1. hydroxylated monoclinic ZrO2(-111), with 4.5 bridging OH per nm², Si atom (in C3H9Si; bonded to 3 C, and to O of the surface) of the adsorbed product of the step O-H* + SiMe3(NMe2) → O-SiMe3* + HNMe2, coverage 0.75 per nm²: r2SCAN on r2SCAN+rVV10 geometries (remark: the product may have lower forms) Bader charge on Si in the ground state 2.90 e, final-state Bader charge of Si, including the core-hole charge 2.25 e, gain in QTAIM electron population of the adsorbate due to the core hole (exaggerates the charge transfer) 0.24
2. hafnon (hafnium orthosilicate), H_i-H_i complex, charge -2, atom: Si with 2 H at 1.57 Å and 4 O at 1.73 to 1.76 Å, 1.6 Å from the defect: r2SCAN ground-state Bader charge of Si 3.12 e, Bader charge difference Δq of Si (defective minus pristine crystal) -0.07 e
3. dehydrated a-SiO2 (strained, exposed Si sites, 1.4 free OH nm⁻²), surface Si atom (bonded to 5 O; 2.0 Å below the adsorbate-free surface's top heavy atom) beside reacted SiPh(OMe)3 (split into C8H11O2Si (on O) and CH3O (on Si)), coverage 0.69 per nm²: r2SCAN on r2SCAN+rVV10 geometries (remark: one small patch, and a learned potential made the glass; the surface is metastable, as it has a lower form; other products may be lower) Bader charge on Si in the ground state 3.21 e, final-state Bader charge of Si, including the core-hole charge 3.29 e
4. sinoite (disilicon dinitride oxide), H_i, charge -1: r2SCAN q_Bader(Si) for one atom 1.5 Å from the defect center 3.06 e, q_Bader(O) for one atom 2.2 Å from the defect center -1.64 e, mean Bader charge per atom for 3 N atoms lying 2.4 Å from the defect center -2.30 e, q_Bader(Si) for one atom 2.6 Å from the defect center 3.12 e, q_Bader(O) for one atom 2.6 Å from the defect center -1.64 e, q_Bader(Si) for one atom 2.8 Å from the defect center 3.12 e
5. alpha-Al2O3 (R-3c), Cl on O's site next to Si on Al's site, charge 0, atom: Si with 3 O at 1.71 to 1.74 Å, part of the defect: r2SCAN ground-state Bader charge of Si 1.75 e
6. bare (110)-oriented molybdenum surface, Si atom (in SiH; bonded to H, and to 4 Mo of the surface) of reacted SiHCl3 (split into SiH (on Mo) and 3 × Cl (on Mo)), coverage 0.89 per nm²: r2SCAN on r2SCAN+rVV10 geometries (remark: other products may be lower) Bader charge on Si in the ground state 0.41 e, final-state Bader charge of Si, including the core-hole charge -0.33 e, gain in QTAIM electron population of the adsorbate due to the core hole (exaggerates the charge transfer) 1.40
7. clean (010)-oriented NiSi surface (Pnma convention, b shorter than a and c), surface Si atom (bonded to 4 Ni and Si, and to C of the adsorbate; 0.2 Å above the adsorbate-free surface's top heavy atom; one of 2 alike) beside intact adsorbed NiCp2, coverage 0.89 per nm²: r2SCAN on r2SCAN+rVV10 geometries (remark: the thin slab distorts; the surface is metastable, as it has a lower form; partly dissociated, with a bond stretched by over 18%) Bader charge on Si in the ground state 0.84 e, final-state Bader charge of Si, including the core-hole charge -0.12 e
8. bare CoSi2(111), ending in a Si-Co-Si trilayer, surface Si atom (bonded to 3 Co and 2 Si, and to O of the adsorbate; 0.1 Å below the adsorbate-free surface's top heavy atom) beside intact adsorbed OH, coverage 0.91 per nm²: r2SCAN on r2SCAN+rVV10 geometries Bader charge on Si in the ground state 1.16 e, final-state Bader charge of Si, including the core-hole charge 0.33 e
9. Si(100)-(2×1), with one OH and one H on each dimer, and every OH on the same side of the row, surface Si atom (bonded to O and 2 Si, and to O of the adsorbate; 1.4 Å below the adsorbate-free surface's top heavy atom) beside reacted EtCOOH (inserted into a surface Si-Si bond), coverage 0.85 per nm²: r2SCAN on r2SCAN+rVV10 geometries (remark: other products may be lower) Bader charge on Si in the ground state 1.60 e, final-state Bader charge of Si, including the core-hole charge 0.87 e
10. β-Si3N4 (P63/m), O on N's site next to P on Si's site, charge 0, on the N site with 3 Si at 1.73 Å, atom: Si with 1 O at 1.64 Å and 3 N at 1.73 Å, 1.6 Å from the defect: r2SCAN ground-state Bader charge of Si 3.12 e, Bader charge difference Δq of Si (defective minus pristine crystal) 0.04 e
11. 4H-silicon carbide (P63mc), P_C-C_i complex, 4H polytype, charge +1, on the C site with 4 Si at 1.89 Å, atom: Si with 3 C at 1.85 to 1.87 Å and 1 P at 2.28 Å, 2.3 Å from the defect: r2SCAN ground-state Bader charge of Si 2.62 e, Bader charge difference Δq of Si (defective minus pristine crystal) -0.12 e
12. bare C54-phase TiSi2(001), Si atom (in C3H9Si; bonded to 3 C, and to Si of the surface) of reacted SiHMe3 (split into C3H9Si (on Si and Ti) and H (on Si and Ti)), coverage 0.64 per nm²: r2SCAN on r2SCAN+rVV10 geometries (remark: the thin slab distorts; the surface is metastable, as it has a lower form; other products may be lower) Bader charge on Si in the ground state 1.99 e, final-state Bader charge of Si, including the core-hole charge 1.00 e, gain in QTAIM electron population of the adsorbate due to the core hole (exaggerates the charge transfer) 0.95
13. bare (0001)-oriented cobalt surface, Si atom (bonded to 3 C and Cl) of intact adsorbed SiMe3Cl, coverage 1.19 per nm²: r2SCAN on r2SCAN+rVV10 geometries (remark: at best metastable, as a reacted form is lower; the hole is probably overscreened in this small cell) final-state Bader charge of Si, including the core-hole charge 1.80 e, gain in QTAIM electron population of the adsorbate due to the core hole (exaggerates the charge transfer) 0.47
14. zircon-type ZrSiO4, v_O, charge 0: r2SCAN (remark: the vacancy's electrons may be shared out unevenly) q_Bader(Si) for one atom 1.4 Å from the defect center 1.92 e, q_Bader(Zr) for one atom 2.1 Å from the defect center 2.65 e, q_Bader(Zr) for one atom 2.3 Å from the defect center 2.66 e, mean Bader charge per atom for 2 O atoms lying 2.4 Å from the defect center -1.49 e, mean Bader charge per atom for 2 O atoms lying 2.7 Å from the defect center -1.47 e, mean Bader charge per atom for 4 O atoms lying 2.8 Å from the defect center -1.49 e
15. pristine (-111) facet of m-HfO2, Si atom (in C3H10NSi; bonded to N and 3 C) of reacted SiMe3(NHSiMe3) (split into C3H9Si (on O) and C3H10NSi (on Hf)), coverage 0.76 per nm²: r2SCAN on r2SCAN+rVV10 geometries (remark: other products may be lower) Bader charge on Si in the ground state 2.87 e, final-state Bader charge of Si, including the core-hole charge 2.21 e, gain in QTAIM electron population of the adsorbate due to the core hole (exaggerates the charge transfer) 0.18
16. bare (111)-oriented iridium surface, Si atom (in C2H6NSi; bonded to N, and to 3 Ir of the surface) of reacted SiH3(NMe2) (split into C2H6NSi (on Ir) and 3 × H (on Ir)), coverage 0.98 per nm²: r2SCAN on r2SCAN+rVV10 geometries (remark: other products may be lower) Bader charge on Si in the ground state 2.19 e, final-state Bader charge of Si, including the core-hole charge 1.08 e, gain in QTAIM electron population of the adsorbate due to the core hole (exaggerates the charge transfer) 1.95